DFT results

LuSF in R$\bar{3}$m, #166 by HSE => calculated band gap 3.37 eV
Zn$_{7}$MgO$_{8}$ in P3m1, #156, start: HSE06 by GW (G₀W₀@HSE06) => calculated band gap 3.82 eV
Ag$_{2}$SiO$_{3}$ (silver metasilicate) in P2$_{1}$2$_{1}$2$_{1}$, #19 by G0W0 with spin-orbit coupling => calculated band gap 2.34 eV
AuCd$_{7}$Ag$_{16}$Si$_{8}$O$_{32}$ in P1, #1 by HSE => calculated band gap 0.81 eV
bcc wolfram, ISPIN = 1 by r²SCAN => calculated band gap 0.00 eV [expt.: W (Im-3m): band gap = 0 eV (a metal, no gap)]
NbTi$_{8}$AlCa$_{10}$Si$_{10}$O$_{50}$ in P$\bar{1}$, #2, start: r²SCAN by GW (G₀W₀@r²SCAN) => calculated band gap 5.42 eV
Ti2Sn3O10 in Cmm2 by an optimally tuned hybrid with spin-orbit coupling => calculated band gap 4.02 eV
Sc$_{2}$Se$_{2}$S in Fddd, #70, ISPIN = 1 by r²SCAN+rVV10 => calculated band gap 0.95 eV
PrTaO$_{4}$ (praseodymium orthotantalate) in P2$_{1}$/c, #14 by HSE (remark: 4f levels left out) => calculated band gap 5.22 eV
hexagonal Sb$_{2}$Te in P$\bar{3}$m1, #164 by vdW-DF3-opt2 => calculated band gap 0.00 eV
TaHf$_{4}$ScGe$_{4}$ in P4/m, #83 by GGA-PBEsol => calculated band gap 0.00 eV
SnCdSbAs in Cc, #9 by HSE => calculated band gap 0.18 eV